* SrTiO<sub>3</sub> with the perovskite structure, epitaxial (001) film, -1% in-plane biaxial strain, I4cm symmetry, axes a<sub>pc</sub> ≤ b<sub>pc</sub>: r2SCAN+rVV10 (remark: not checked against measurements; functionals disagree on how polar it is; omits the quantum motion that keeps real SrTiO3 non-polar) average a-axis polar displacement of titanium atoms 0.000 Å, polar displacement parallel to b averaged over titanium sites 0.000 Å, site-averaged Ti polar displacement δ<sub>c</sub> 0.074 Å